Relaxed structures from a DFT study of SiH2Br2 adsorbed on Si-terminated Mo5Si3(110)

They can include metastable forms and reference structures, such as a clean host or a free molecule. Learned potentials proposed many of the starting structures, and made any amorphous part.

A slab (Br2H2Mo30Si25), relaxed in rev-vdW-DF2 with the first 21 atoms held:
59
Lattice="10.0396 0 0 -0.743 10.012 0 0 0 22.5" pbc="T T F"
Si 9.141 0.834 6
Si 7.344 2.503 6
Si 5.547 4.172 6
Si 3.75 5.84 6
Si 1.953 7.509 6
Si 0.156 9.178 6
Mo 6.842 0.161 7.01
Mo 1.4 1.508 7.01
Mo 3.248 3.498 7.01
Mo 7.846 4.845 7.01
Mo -0.346 6.835 7.01
Mo 4.251 8.183 7.01
Si 4.121 0.834 7.129
Si 0.527 4.172 7.129
Si 6.973 7.509 7.129
Mo 8.93 2.409 8.058
Mo 5.758 2.597 8.058
Mo 5.335 5.746 8.058
Mo 2.164 5.935 8.058
Mo 1.741 9.083 8.058
Mo 8.61 9.272 8.058
Mo 5.004 0.012 9.412
Si 0.79 0.843 9.397
Si 7.473 0.83 9.374
Si 3.859 4.164 9.398
Si 7.215 4.177 9.374
Mo -0.356 4.994 9.412
Mo 7.858 6.692 9.425
Si 0.286 7.51 9.378
Si 3.619 7.508 9.378
Mo 6.087 8.326 9.425
Mo 3.24 1.663 9.46
Mo 1.408 3.343 9.46
Mo 8.947 2.413 10.732
Mo 5.74 2.594 10.733
Mo 5.336 5.745 10.718
Mo 2.179 5.898 10.747
Mo 1.726 9.121 10.748
Mo 8.609 9.273 10.719
Mo 6.802 0.146 11.713
Mo 7.886 4.86 11.713
Mo -0.349 6.805 11.717
Mo 4.255 8.213 11.717
Si 4.139 0.806 11.802
Si 0.509 4.2 11.802
Si 6.973 7.509 11.827
Mo 1.333 1.486 11.94
Mo 3.316 3.52 11.94
Si 7.344 2.503 12.73
Si 1.953 7.509 12.735
Si 9.05 0.768 12.777
Si 5.638 4.238 12.778
Si 3.783 5.914 12.8
Si 0.122 9.104 12.8
H 0.837 1.706 13.646
H 3.788 3.305 13.655
Si 2.32 2.499 14.021
Br 3.388 1.079 15.411
Br 1.251 3.92 15.409

A slab (Br2H2Mo30Si25), relaxed in rev-vdW-DF2 with the first 21 atoms held:
59
Lattice="10.0396 0 0 -0.743 10.012 0 0 0 22.5" pbc="T T F"
Si 9.141 0.834 6
Si 7.344 2.503 6
Si 5.547 4.172 6
Si 3.75 5.84 6
Si 1.953 7.509 6
Si 0.156 9.178 6
Mo 6.842 0.161 7.01
Mo 1.4 1.508 7.01
Mo 3.248 3.498 7.01
Mo 7.846 4.845 7.01
Mo -0.346 6.835 7.01
Mo 4.251 8.183 7.01
Si 4.121 0.834 7.129
Si 0.527 4.172 7.129
Si 6.973 7.509 7.129
Mo 8.93 2.409 8.058
Mo 5.758 2.597 8.058
Mo 5.335 5.746 8.058
Mo 2.164 5.935 8.058
Mo 1.741 9.083 8.058
Mo 8.61 9.272 8.058
Mo 5.001 0.008 9.425
Si 0.769 0.838 9.376
Si 7.464 0.838 9.377
Mo 3.234 1.652 9.423
Mo 1.408 3.35 9.414
Si 3.875 4.172 9.377
Si 7.227 4.184 9.411
Si 0.264 7.49 9.393
Si 3.633 7.5 9.378
Mo 6.088 8.323 9.423
Mo -0.367 4.986 9.451
Mo 7.854 6.68 9.456
Mo 5.738 2.579 10.699
Mo 2.143 5.943 10.727
Mo 1.74 9.075 10.715
Mo 8.605 9.257 10.722
Mo 8.915 2.438 10.759
Mo 5.37 5.732 10.757
Mo 6.822 0.101 11.715
Mo 1.407 1.546 11.716
Mo 3.2 3.479 11.715
Mo 4.279 8.19 11.726
Si 4.113 0.827 11.829
Si 0.524 4.177 11.791
Si 6.978 7.495 11.815
Mo 7.795 4.776 11.942
Mo -0.328 6.869 11.938
Si 9.131 0.819 12.738
Si 3.733 5.831 12.739
Si 0.19 9.267 12.749
Si 7.258 2.39 12.765
Si 5.452 4.089 12.783
Si 2.02 7.547 12.786
H 9.067 7.355 13.485
Si 0.124 6.059 14.245
H 1.079 4.949 14.572
Br 8.118 4.923 14.686
Br 0.305 7.435 16.043
